DFT results

Al5As3S3 (No. 25), H interstitial defect, Δμ at the growth limit of lowest defect ΔH_f
functional: r²SCAN with HSE06 band edges
remark: further charges may be stable
E_f(q = +1, E_F = E_VBM): -0.03 eV
E_f(q = -1, E_F = E_VBM): 2.81 eV

ordered Hf0.5Zr0.5O2 (No. 7), Ga on the Hf site next to Ga on the Hf site, ordered alloy
functional: r2SCAN meta-GGA
remark: the host may rearrange around Ga_Hf–Ga_Hf(+1); a lower state of Ga_Hf–Ga_Hf(+1) may be missing; the host may rearrange around Ga_Hf(+1)
association energy (positive if bound) for Ga_{Hf}[0] + Ga_{Hf}[+1] ⇌ (Ga_{Hf}-Ga_{Hf})[+1]: 0.52 eV

CaGa2Se4 (No. 70), Ga-on-Se antisite defect, Wyckoff site 32h, x = 0.0, y = 0.09, z = 0.25
functional: r²SCAN with HSE06 band edges
remark: further charges may be stable
photoluminescence linewidth at 300 K for recombination of a valence-band hole with the defect in charge state -1: 0.36 eV

Cu2STe2Zr (No. 12), (100) face, Cu-terminated, with TeS beneath, from the bulk band edges
functional: HSE06 hybrid DFT
ionization potential: 4.77 eV

GeInLaS4 (No. 4), Zr on the La site
functional: DD-RSH-CAM
remark: further charges may be stable
(+1/-1) thermodynamic transition level above the valence band edge: 1.58 eV
(+1/-1) thermodynamic transition level below the conduction band edge: 0.88 eV

F6MoNaRb2 (No. 225), (111) face, terminated by half a layer of Na, with RbF3 beneath
functional: r²SCAN+U
magnetization integrated within the sphere around each topmost Mo atom: 1.68 Bohr magnetons

Ba4MgN6Si2 (No. 70), (010) face, N-terminated, with Ba4MgSi2N4 beneath
functional: r2SCAN meta-GGA
surface energy γ: 0.83 J/m²

CaO4Zn3 (No. 8), La on the Ca site
functional: r²SCAN with HSE06 band edges
(+1/0) thermodynamic transition level above the valence band edge: 2.98 eV
(+1/0) thermodynamic transition level below the conduction band edge: 0.04 eV